With PBEsol ΔSCF on r²SCAN+rVV10 geometries, we obtain for a C atom (bonded to 3 H and C; one of 4 alike) of intact adsorbed SiH3(NiPr2) on clean W(110) surface (adsorbed at an areal density of 0.88/nm²) (remark: its lab check passed, but had no case like this; partly dissociated, with a bond stretched by over 18%; at best metastable, as a reacted form is lower; the hole is probably overscreened in this small cell) a C 1s binding energy (referenced to the Fermi level, calibrated to one measured line) of 285.02 eV.
With PBEsol ΔSCF on r²SCAN+rVV10 geometries, we obtain for a C atom (bonded to H, 2 C and Mg; one of 7 alike) of intact adsorbed MgCp2 on bare GaAs (110) substrate (adsorbed at an areal density of 0.74/nm²) (remark: its lab check passed, but had no case like this; partly dissociated, with a bond stretched by over 18%) a binding energy E<sub>b</sub> of the carbon 1s level with respect to the vacuum level of the surface without adsorbates (calibrated to one measured line) of 289.02 eV.
Calculations on a C atom (in C8H13Pt; bonded to H and 2 C, and to Si of the surface) of reacted Pt(MeCp)Me3 (split into C8H13Pt (on Ge and Si) and CH3 (on Si)) on clean p(2×2)-reconstructed Si<sub>0.5</sub>Ge<sub>0.5</sub>(100) surface with asymmetric dimers (adsorbed at an areal density of 0.82/nm²) with HSE06 ΔSCF on r²SCAN+rVV10 geometries (remark: its lab check passed, but had no case like this; one random arrangement of the alloy; other products may be lower) yield a binding energy E<sub>b</sub> of the carbon 1s level with respect to the vacuum level of the surface without adsorbates (calibrated to one measured line) of 289.47 eV.
Calculations on a C atom (bonded to H, 2 C and Pt) of intact adsorbed Pt(MeCp)Me3 on Ru(0001), with a quarter layer of O in hcp hollows (2×2) (coverage 0.99 per nm²) with r²SCAN ΔSCF on r²SCAN+rVV10 geometries (remark: its lab check passed, but had no case like this; partly dissociated, with a bond stretched by over 18%) yield a C 1s binding energy (referenced to the Fermi level, calibrated to one measured line) of 283.60 eV.